Relaxed structures from a DFT study of the aqueous cleavage of the Ge-Si bond of GeH2(SiH3)-SiH3 (a cluster model of SiGe) by water; 1 further explicit water

They can include metastable forms and fragments. Learned potentials proposed many of the starting structures.

The reactants' complex (1 Ge, 12 H, 2 O and 2 Si atoms, singlet), relaxed in B3LYP-D4 in a continuum of water:
17
pbc="F F F"
Si 0.011 1.367 2.325
Ge -0.54 -0.682 1.223
Si -1.827 -0.285 -0.753
O 2.028 1.178 -1.435
O 1.603 -1.518 -2.035
H -1.228 2.06 2.763
H 0.865 1.123 3.517
H 0.746 2.261 1.392
H 0.756 -1.445 0.872
H -1.35 -1.579 2.186
H -1.146 0.711 -1.619
H -2.02 -1.537 -1.53
H -3.163 0.251 -0.381
H 1.307 -1.958 -1.221
H 1.238 1.506 -0.981
H 0.897 -1.693 -2.677
H 1.822 0.24 -1.645

The products' complex (1 Ge, 12 H, 2 O and 2 Si atoms, singlet), relaxed in B3LYP-D4 in a continuum of water:
17
pbc="F F F"
Si -1.238 0.97 1.992
Ge -1.915 -0.03 -0.071
Si 1.743 -1.871 -0.67
O -0.652 0.549 -1.278
O 1.403 2.193 -0.56
H 0.121 0.506 2.361
H -2.2 0.572 3.051
H -1.241 2.448 1.858
H -3.283 0.458 -0.591
H -1.871 -1.571 -0.08
H 1.023 -1.583 0.592
H 0.779 -2.27 -1.723
H 2.497 -0.67 -1.104
H 2.699 -2.985 -0.441
H -0.706 0.094 -2.132
H 2.15 1.614 -0.35
H 0.691 1.577 -0.855
